r²SCAN+rVV10 shifted to the HSE06 gap predicts that CsKHgBr4 (space group No. 11) has an energy at which direct absorption first reaches 1 per micrometre of 3.50 eV, a calculated onset–gap separation (E_onset − E_gap) of 0.03 eV, an energy at which direct absorption first reaches 10 per micrometre of 3.95 eV, a direct absorption coefficient at 589 nm of 0.00 per μm and an ideal PCE at 0.5 μm absorber thickness (direct transitions only) of 1.2 %.

r²SCAN+rVV10 predicts that YSnTe3 (space group No. 12) has a σ_abs/V for a small spherical nanoparticle in water at λ = 400–700 nm of 8.8 μm²/μm³ and a σ_abs/V for a small spherical nanoparticle in water at λ = 700–1350 nm of 1.2 μm²/μm³.

r2SCAN predicts that Ti6PdZn (space group No. 200) has an average Ti Bader charge of 0.67 e, an average Pd Bader charge of -2.33 e and an average Zn Bader charge of -1.68 e.

r2SCAN gives Ti4SiN3 (space group No. 194) a 3d-projected electron count per Ti site in the occupied bands of 2.6, a titanium 3d band centre (filled states only, Fermi level at zero) of -3.62 eV, a 3p-projected electron count per Si site in the occupied bands of 2.9, a silicon 3p band centre (filled states only, Fermi level at zero) of -3.93 eV, a 2p-projected electron count per N site in the occupied bands of 4.2 and a nitrogen 2p band centre (filled states only, Fermi level at zero) of -5.74 eV.

r²SCAN+rVV10 gives SnAs2 (space group No. 55) a 5s-projected electron count per Sn site in the occupied bands of 1.4, a mean energy of the filled tin 5s states measured from the valence band edge of -7.67 eV, a 5p-projected electron count per Sn site in the occupied bands of 2.3, a 4s-projected electron count per As site in the occupied bands of 1.7, a mean energy of the filled arsenic 4s states measured from the valence band edge of -10.39 eV and a 4p-projected electron count per As site in the occupied bands of 3.4.

r2SCAN gives La3Cu2Ga4 (space group C2/m) an electronic DOS at the Fermi energy of 0.64 per eV per atom.

r2SCAN gives Y4BiN3 (space group No. 194) a second-order elastic constant C11 of 219 GPa, a second-order elastic constant C12 of 82.9 GPa, a second-order elastic constant C13 of 71.3 GPa, a second-order elastic constant C33 of 222 GPa and a second-order elastic constant C44 of 68.3 GPa.

HSE06 gives RbNiPdF6 (space group No. 5) a max. abs. magnetic moment per Ni atom (within atomic spheres) of 1.75 μ_B, a max. abs. magnetic moment per Pd atom (within atomic spheres) of 0.62 μ_B and a max. abs. magnetic moment per F atom (within atomic spheres) of 0.15 μ_B.